Calculated properties

Within DFT (LDA), triclinic rubidium orthosilicate in P-1, triclinic (remark: doubtful: it includes the strain energy of another functional's geometry) is found to have a ΔH_f of -2.25 eV/atom.
Within DFT (PBEsol), Sb substituting for Mg in orthorhombic magnesium silicon nitride (6.25% Sb-doped) (remark: doubtful: the cell isn't fully relaxed) is found to have a M_tot per cell of 1 Bohr magnetons and a largest local magnetic moment (spin contribution) of 0.187 Bohr magnetons.
A (11-20)-oriented surface of hexagonal Ag1 Co3 Ni2 in P-6m2, hexagonal (7.6-Å-thick slab) was studied in DFT (PBEsol), where its surface energy σ equals 2.11 J m-2.
The (010) surface of YPt2In in P21/m (6.5 Å film) was studied in hybrid DFT (HSE06), where its vacuum work function equals 3.94 eV.